Formula, Symmetry, System, Theory, Interfacial adhesion work W_adh with Cu(111) at the r²SCAN+rVV10 level [J/m²], r2SCAN+rVV10 wetting ratio with Cu(111), Interface energy with Cu(111) (r2SCAN+rVV10) [J/m²]
trigonal Co3PSi5, P-3m1, partner: Cu(111), r²SCAN+rVV10, 2.37, 0.64, 0.20